DFT results

gaseous RuH(CH3O)(tmm)(CO)2, tmm: trimethylenemethane | ωB97X-D3(BJ) (remark: a species has a lower, rearranged form) | electric dipole moment: 2.64 D
gaseous HfCl3(OMe), name: trichloro(methoxo)hafnium | ωB97M-V without VV10//ωB97X-D3(BJ) | electric dipole moment: 3.29 D
gaseous W(NtBu)2Cl2 | PBE0-D3(BJ) | molecular dipole moment: 3.60 D | HOMO energy, E$_{HOMO}$: -7.13 eV | calculated HOMO/LUMO gap, ΔE$_H$-L: 5.20 eV | ZPVE: 673.1 kJ/mol | molar entropy under standard conditions of pressure, 298 K: 569 J/(mol K) | harmonic wavenumber of the strongest infrared band: 1303 cm-1
gaseous CH2SH, name: sulfanylmethyl radical | ωB97M-V without VV10//ωB97X-D3(BJ) | electric dipole moment: 0.82 D
free pair of neutral phosphorus and zirconium atoms, lowest state found, positive when the dipole vector (− to +) points toward Zr | scalar-relativistic r²SCAN | dipole at 1.8 Å internuclear separation: 3.22 D | dipole at 2 Å internuclear separation: 4.52 D
free pair of neutral phosphorus and bromine atoms, lowest state found, positive when the dipole vector (− to +) points toward Br | scalar-relativistic r²SCAN | dipole at 1.8 Å internuclear separation: 1.31 D | dipole at 2 Å internuclear separation: 0.54 D
gaseous Ni(acac)Cl, acac: acetylacetonate | ωB97X-D3(BJ) | electric dipole moment: 6.18 D
free pair of neutral yttrium and cadmium atoms, lowest state found, positive when the dipole vector (− to +) points toward Cd | scalar-relativistic r²SCAN | dipole at 1.3 Å internuclear separation: -6.56 D | dipole at 1.4 Å internuclear separation: -6.67 D | dipole at 1.5 Å internuclear separation: -6.62 D | dipole at 1.6 Å internuclear separation: -3.17 D | dipole at 1.8 Å internuclear separation: -2.76 D | dipole at 2 Å internuclear separation: -2.35 D